Computed values

[mBEEF] rhombohedral In2MoWN6 (R3): mean electron effective mass = 1.00 electron masses
[PBEsol+SOC] LaPdSb2 (P4/nmm), on the lattice of UPdSb2: calculated band gap = 0.00 eV